Calculated properties

Cu2GeTe3 (Imm2) was studied in r2SCAN, where its ρ_calc equals 5.96 g/cc, its decomposition energy (negative if stable) equals 12 meV atom⁻¹ and its DOS at E_F equals 0.16 per eV per atom. When Cu2GeTe3 (phase not stated) is measured, the density is 5.92 g/cm³.
The (01-12) surface of FeZrF6 (R-3) was studied in HSE06, as a correction to r²SCAN+rVV10, where its HSE06 ionization potential equals 6.66 eV and its depth of the HSE06 conduction band edge below the vacuum level at the most stable surface equals 2.79 eV.
Within r2SCAN, the Bᵢ defect in TaHf₄N₄ (I4/m) is found to have an E_b of one added B atom of 1.42 eV, a lattice volume expansion due to a single boron interstitial of 5.2 Å^3 and a net cell magnetic moment change ΔM for one added B atom of 0.00 μB.
beta-Sr2CrO4 (Pna21) was studied in r²SCAN+U (remark: the magnetic order is undecided), where its net magnetization equals 0.0 μB per atom.
Within r²SCAN+rVV10, YCa₄Te₅ (I4/mmm) is found to have a ρ_calc of 4.74 g/cc, a decomposition energy (negative if stable) of 15 meV atom⁻¹, a cohesive energy per atom of 4.41 eV atom⁻¹ and a DOS at E_F of 0.19 per eV per atom.
Within r2SCAN, the (001) face of In₂Zr₄N (I4₁/amd) is found to have a surface energy per unit area of 1.2 J/m2.
Within r2SCAN, Ru₂BaO₆ (P3̄1m) is found to have a ρ_calc of 5.38 g/cc, a decomposition energy (negative if stable) of -34 meV atom⁻¹ and a cohesive energy per atom of 5.19 eV atom⁻¹.
Y2Se3 (Fddd) was studied in r2SCAN, where its E_form equals -2.2 eV atom⁻¹.
Within r2SCAN, RhTiGe (Pnma) (spin polarisation off) is found to have a ρ_calc of 8.20 g/cc, a cohesive energy per atom of 5.49 eV atom⁻¹ and a DOS at E_F of 0.788 per eV per atom.
Within r²SCAN+rVV10, the (103) face of ScCa₂O₃ (Immm) is found to have a surface energy per unit area of 0.9 J/m2.
Rh₃Mo (Pm3̄m) was studied in r2SCAN, where its computed band gap equals 0.0 eV.
Within r2SCAN, ScBiO₄ (I4₁md) is found to have a ρ_calc of 6.79 g/cc, a decomposition energy (negative if stable) of 40 meV atom⁻¹ and a cohesive energy per atom of 5.06 eV atom⁻¹.
Within r2SCAN, Nb₂MnMg₂O₈ (C2/c) is found to have a maximum local magnetic moment of 4.11 μB, a magnetization of 0.00 T and an energy change from FM to the most stable non-FM ordering of -4 meV per magnetic atom.
Within r2SCAN, a dilute Cu solute in TiNiSi-type CoMnSi is found to have an E_sol(Cu) of 0.44 eV, an E_sol(Cu) at the solubility limit of 0.46 eV, a lattice volume change per dissolved copper atom of 1.6 Å^3 and a ΔH_sol(saturation) − ΔH_sol(elemental reference) of 0.03 eV.
TiCu₄S₄ (I4̄2m) was studied in r²SCAN+rVV10, where its cell volume per atom equals 17 A^3/atom.
Within r2SCAN, the (101) face of Pt₄Pd (I4/m) is found to have a surface energy per unit area of 2.0 J/m2.